Cd2Sn2SeTe3 (space group R3m) was studied in MACE-MPA-0 (machine-learned potential), where its formation energy equals -0.35 eV per atom.
NaAlGeO4 (space group I-4) (fixed NaGaGeO4 cell) was studied in DD-RSH-CAM, where its calculated band gap E_g equals 8.82 eV.
Within BEEF-vdW, YPtAu2 (space group I4/mmm) is found to have a V/N of 19.6 A^3/atom.
Within r2SCAN meta-GGA, RbVCl3 (space group P63/mmc) (fixed CsVCl3 cell) is found to have a magnetization M of 0.60 μB/atom.
In4AlP3Sb2 (space group Imm2) (fixed In4AlAs3Sb2 cell) was studied in HISS, where its calculated band gap E_g equals 0.80 eV.
Within HSE06 hybrid DFT, Fr2CsRbPt2H4 (space group Amm2) is found to have a calculated density of 6.485 g/cm3, an average nearest-neighbor distance ⟨d_NN⟩ of 2.270 angstrom, a lattice constant a of 6.356 angstrom, a unit cell dimension b of 6.358 angstrom, a c of 13.41 angstrom and an average nearest-neighbor distance around Fr (CN = 5) of 3.184 angstrom.
Within GGA-PBEsol, Cs3FI2 (space group P-3m1) is found to have a lowest optical phonon frequency at Γ (imaginary shown as negative) of 32.52 cm⁻¹, a mean high-frequency relative permittivity of 2.923, a long-wavelength refractive index n_∞ averaged over polarisation directions of 1.710 and a Δn (n_e − n_o) of 0.026.
ScNiMg (space group P-62m) was studied in PBEsol+DMFT, where its highest long-lived on-site d-electron moment in the paramagnetic (PM) phase equals 0.033 Bohr magnetons, its largest instantaneous d-electron local moment equals 0.966 Bohr magnetons and its quasi-particle mass in units of the bare band mass equals 1.056.
Within GGA-PBEsol, BaAuCu (space group P-6m2) is found to have a room-temperature resistivity of 15.6 μΩ·cm.
Within HSE06 hybrid DFT, GeSn2S2Se4 (space group P3m1) is found to have a calculated direct band gap of 1.119 eV.
Within PET-OMat-S (machine-learned potential), AgScGa (space group P63/mmc) is found to have a lowest optical phonon frequency at Γ (imaginary shown as negative) of -62.85 cm⁻¹.
Within CHGNet 0.3.0 (machine-learned potential), K2PdSe2 (space group Immm) (remark: without LO-TO splitting) is found to have a top zone-centre optical mode of 203 cm⁻¹.